Calculations on holes in stannite-type CuZn2InSe4 with r2SCAN with spin–orbit coupling (remark: The undoped crystal's own electrons and holes change the coefficient by 10 μV/K or more up to 10¹⁸ per cm³ at 600 K and up to 10¹⁹ at 900 K, and the second set's often at heavier doping and lower temperature too. Those values, of which some even have their sign reversed, hang on the gap, and on giving electrons and holes the same relaxation time. r2SCAN usually makes a gap too narrow. HSE06 gives these bands a gap of 1.37 eV) yield a thermopower at 900 K for a doping level of 1e+18 cm⁻³ of -44 μV K⁻¹, a thermopower at 900 K for a doping level of 1e+19 cm⁻³ of 512 μV K⁻¹, a thermopower at 900 K for a doping level of 1e+20 cm⁻³ of 349 μV K⁻¹ and a thermopower at 900 K for a doping level of 1e+21 cm⁻³ of 170 μV K⁻¹.